{"formula": "cubic NTi", "sg": "Fm-3m, #225", "case": "kink in the [010]-oriented step on the (100) surface, unreconstructed, from the vicinal (13 -1 3) surface with kinks 6.3 Å apart and terraces 9.1 Å wide, the sort of kink that has 0.5 more N atoms than the crystal and its terraces would have, mean over the N atoms with 5 neighbours within 2.53 Å", "xc": "DFT-PBEsol", "outward displacement from the bulk site (normal to the vicinal surface) [Å]": 0.02, "mean change in its bond lengths from the bulk [%]": -0.4}
{"formula": "MgO", "sg": "Fm-3m", "case": "(111) surface, 17.0 Å slab, relaxed in the 1×1 cell, cut between atomic planes 1.21 Å apart, with O outermost on one side and Mg on the other, on the side cut with Mg outermost, for the Mg atom 2.47 Å below the outermost atom", "xc": "DFT (r2SCAN)", "remark": "may depend on the slab's thickness", "outward displacement from the bulk site [Å]": -0.03, "lateral displacement from the bulk site [Å]": 0.00, "Bader charge [e]": 1.67, "shortest Mg-O distance [Å]": 2.074, "atomic magnetic moment [μB]": 0.00}
{"formula": "cubic Pt", "sg": "Fm-3m, #225", "case": "step running along the [010] direction on the (100) facet, unreconstructed, one layer high, from the vicinal (701) surface with terraces 13.7 Å wide, for the Pt atom with 6 neighbours within 3.32 Å", "xc": "DFT-PBEsol", "outward displacement from the bulk site (normal to the vicinal surface) [Å]": -0.19, "mean change in its bond lengths from the bulk [%]": -3.5, "centre of its occupied d states (relative to the Fermi level) [eV]": -2.50}
{"formula": "Ti5Si3", "sg": "P63/mcm", "case": "(0001) surface, Mn5Si3-type structure, 15.3 Å slab, relaxed in the 1×1 cell, cut between atomic planes 1.28 Å apart, with Ti outermost on one side and Ti and Si on the other, on the side cut with Ti outermost, for the outermost Ti atom", "xc": "DFT (r2SCAN)", "remark": "r2SCAN probably overstates the clean faces' magnetism", "outward displacement from the bulk site [Å]": 0.01, "lateral displacement from the bulk site [Å]": 0.00, "Bader charge [e]": 0.88, "shortest Ti-Ti distance [Å]": 2.513, "atomic magnetic moment [μB]": 1.12}
{"formula": "TaSi2", "sg": "P6222", "case": "(0001) surface, C40 structure, 19.7 Å slab, relaxed in the 1×1 cell, cut between atomic planes 2.19 Å apart, with Ta and Si outermost on both sides, for the outermost Si atom", "xc": "DFT (r2SCAN)", "outward displacement from the bulk site [Å]": 0.09, "lateral displacement from the bulk site [Å]": 0.13, "Bader charge [e]": -0.42, "shortest Si-Si distance [Å]": 2.621}
{"formula": "cubic Co", "sg": "Fm-3m, #225", "case": "open step edge parallel to [11-2] between (111) terraces, unreconstructed, one layer high, from the vicinal (354) surface with terraces 9.8 Å wide, mean over the Co atoms with 9 neighbours within 2.94 Å", "xc": "DFT-PBEsol", "outward displacement from the bulk site (normal to the vicinal surface) [Å]": -0.05, "mean change in its bond lengths from the bulk [%]": -0.9, "centre of its occupied d states (relative to the Fermi level) [eV]": -2.08, "atomic magnetic moment [μB]": 1.71}
{"formula": "CuAu", "sg": "P4/mmm", "case": "(110) surface, L10 structure, 17.1 Å slab, relaxed in the 1×1 cell, cut between atomic planes 1.42 Å apart, with Cu outermost on one side and Au on the other, on the side cut with Au outermost, for the outermost Au atom", "xc": "DFT (r2SCAN)", "outward displacement from the bulk site [Å]": 0.04, "lateral displacement from the bulk site [Å]": 0.00, "Bader charge [e]": -0.24, "shortest Au-Cu distance [Å]": 2.668}